DFT results

Crystal & Space group & Case & Theory & Remark & Result \\
\hline
added boron atom in amorphous WN & - & in one cell, at the highest saddle of the easiest endless path, with nearby atoms N 1.43, W 2.11, W 2.43, W 2.55, W 2.59, W 2.69 Å away & r²SCAN & a learned potential made the glass & Bader charge on B 0.74 e; approximate volume change per added B atom 5.6 Å^3; max. host atom displacement (W moves most) 0.32 Å \\
hafnon (hafnium silicate) & - & nearest-neighbor B$_{\mathrm{Si}}$–Va$_{\mathrm{O}}$ pair, charge +1, atom: B with 3 O at 1.38 to 1.39 Å, part of the defect & r²SCAN & - & ground-state q$_{Bader}$(B) 2.35 e \\
h-BN & P63/mmc & B on N's site next to O on N's site, at the measured lattice, charge -1 & r²SCAN & - & Bader charge on a single B atom at 0.8 Å from the defect centre 0.78 e; Bader charge on a single B atom at 1.3 Å from the defect centre 0.79 e; B QTAIM charge (single atom, 2.0 Å from the defect centre, lower-valued of 2 site types there) 0.96 e; Bader charge on a single B atom at 2.0 Å from the defect centre, the higher of 2 distinct values there 2.25 e; 2-atom average of the N net atomic charge (Bader) at 2.2 Å from the defect center -2.23 e; QTAIM charge on one B atom 2.7 Å away from the defect center (3rd highest of the 3 different values there) 1.01 e \\
gold & Fm$\bar{3}$m & B$_{\mathrm{i}}$ center, most favorable position, B 6-fold coordinated by Au & r²SCAN & - & Bader charge on B 0.44 e; V$_{Bader}$(B) 5.9 Å^3 \\
adsorbate-free Mo(110) & - & B atom (in B2H5; bonded to 4 H and B) of the adsorbed product of the step B2H6 → H* + B2H5* (B2H6 dissociates at its B-H bond), 0.89 nm⁻² coverage & r2SCAN on r2SCAN+rVV10 geometries & the product may have lower forms & Bader atomic charge q(B) in the electronic ground state 1.77 e; Bader charge of B with the core hole (hole charge included) -0.26 e; adsorbate Bader electron gain in the core-hole state (overstates charge transfer) 0.81 \\
boron phosphide & F$\bar{4}$3m & - & r²SCAN & - & Bader charge of B on the site beside 4 P 0.72 e; Bader charge of P on the site beside 4 B -0.72 e \\
added boron atom in amorphous Ta$_2$N & - & in one cell, at the most stable site, with nearby atoms Ta 2.30, Ta 2.40, Ta 2.43, Ta 2.43, Ta 2.46, Ta 2.47, Ta 2.48, Ta 2.83 Å away & r²SCAN & a most stable site has a host atom moved to another place, and a lower one may have been missed; a learned potential made the glass & Bader charge on B -1.53 e; approximate volume change per added B atom 3.2 Å^3; max. host atom displacement (N moves most) 2.10 Å \\
Hf & P63/mmc & interstitial B, most stable site, B next to 6 Hf & r²SCAN & - & Bader charge on B -2.15 e; V$_{Bader}$(B) 14.8 Å^3 \\
aluminum & Fm$\bar{3}$m & B in an interstitial site at the coherent twin boundary with (111) twin plane & r2SCAN (VASP) & - & boron Bader net charge at the most energetically favourable site within the fault -3.6 e; closest boron–aluminum contact at the energetically preferred site inside the fault 2.107 Å; Bader charge on B in the bulk-like region far from the fault -3.6 e; shortest B–Al bond length far from the fault 2.121 Å; relaxation volume far from the fault 10.4 Å^3 \\
boron interstitial in amorphous Ni$_{50}$Ta$_{50}$ & - & starting positions at the largest voids, after relaxation, mean over sites & r²SCAN & a learned potential made the glass & net Bader charge on B in the relaxed resting position -1.07 e; Bader volume of B at its equilibrium site 9.8 Å^3; magnetic moment on B at its relaxed site 0 Bohr magnetons; equilibrium distance between B and the closest atom 2.04 Å \\
clean, distorted cubic TaN(100) surface & - & B atom (bonded to 3 F, and to N of the surface) of intact adsorbed BF3, 0.65 nm⁻² coverage & r2SCAN on r2SCAN+rVV10 geometries & the thin slab distorts; the surface is metastable, as it has a lower form & Bader atomic charge q(B) in the electronic ground state 2.40 e; Bader charge of B with the core hole (hole charge included) 1.91 e; adsorbate Bader electron gain in the core-hole state (overstates charge transfer) 0.93 \\